* orthorhombic PdPtGe2 (Pmn21): PBEsol calculated energy gap 0.00 eV
* cubic LiZrIrGe (F-43m): PBEsol atomic volume 15.0 Å^3/atom
* c-BP, -2% axial strain in the [110] direction: r2SCAN theoretical density 3.021 g/cm3, mean nearest-neighbour distance 1.945 Å, distance from boron to the closest atom in its first coordination shell 1.945 Å, d_max from B to its first coordination shell 1.963 Å, average lateral strain 0.212 %; vs observed: unstrained BP (diamond-like, F-43m): density 2.966 g/cm³
* cubic SrLaCuGa (F-43m): HSE06 bulk modulus 42 GPa